Computed values

optB88-vdW run on InGaAlBAs2N2 in #1 (remark: doubtful: it includes the strain energy of another functional's geometry) finished: excess enthalpy over a mechanical mixture of I-4 InGaAlBAs4 and I-4 InGaAlBN4 = 135.2 meV per atom